According to VASP (RPBE), the Rh3Ag layer on the (111) face of rhodium held at 100 °C has an εd of -1.60 eV, a lowest exchange energy Eex with the second layer of 0.83 eV, a stretching frequency ν(C–O) for top-site CO of 2021 cm^-1, a desorption temp. of 475 K and a surface coverage of adsorbed CO of 0.50 ML.